Computed values

formula, system, theory, ¹⁷O A_iso [MHz], anisotropic ¹⁷O hyperfine coupling constant b (A∥ = a + 2b) [MHz], ¹⁷O quadrupole coupling constant [MHz], spin density integrated over the atom's Voronoi cell [electrons]
monoclinic gallium oxide, "(Be(Ga)–Cl(O)) defect complex, charge +1, spin 1/2, on the Ga site with 4 O at a mean 1.84 Å and the O site with 3 Ga at a mean 1.91 Å, about C1 symmetry, nucleus: O with 3 Ga at 1.88 to 2.03 Å, 2.31 Å from the atom with the most spin", PBEsol on HSE06 geometries, -42.6, -50.6, -0.65, 0.319